Computed values

bixbyite In2O3, N at the O position complexed with an In vacancy, charge 0, C1 symmetry, atom: the defect's N, with 1 O and 1 In as neighbours by r2SCAN → ∠O–N–In 119 degrees